low-density non-crystalline InGaZnO4 (mass density 4.75 g/cm³), Zn atom (neighbours O at 1.95, 1.97, 1.98 and 2.03 Å; nearest metal Zn at 3.04 Å), defect-free, quenched sample 3 | DFT (r2SCAN) (remark: not checked against measurements; a learned potential made the glass) | initial-state chemical shift of the Zn 1s binding energy from its mean in the defect-free film -0.08 eV